Simulation summary

r2SCAN+rVV10 gives 2H-WS₂ (No. 194) a magnetization M of 0.00 μB/atom.